DFT results

a Ge dangling bond (backed by two Ge and one Si) near the interface of SiO2 on relaxed Si0.25Ge0.75(001) (0.5 Å into the Si0.25Ge0.75 from interface 2, total charge -1, reaction: Ge-H + H in a bond of the channel → bare Ge + H2) was studied in HSE06 + transition-state theory with a kT/h prefactor (remark: one path at one site in one model; the bonds that change differ from those named; the products have a lower arrangement; this method missed its lab check), where its log10 of the reverse-reaction rate per second with zero-point vibrational energy correction, 125 °C equals 8.6 and its log10 of the reverse-reaction rate per second with zero-point vibrational energy correction, 400 °C equals 10.6.

Within r²SCAN+rVV10 + transition-state theory with a kT/h prefactor, an O vacancy near the interface of SiO$_2$ on Si$_{0.5}$Ge$_{0.5}$(001) at the in-plane lattice constant of Si (0.9 Å into the Si0.5Ge0.5 from interface 1, total charge 0, reaction: Si-Si + H2O → Si-OH + H-Si) (remark: one path at one site in one model; the bonds that change differ from those named; not checked against measurements) is found to have a log10 of the reverse-reaction rate per second with zero-point vibrational energy correction, 125 °C of -6.6 and a log10 of the reverse-reaction rate per second with zero-point vibrational energy correction, 400 °C of 1.6.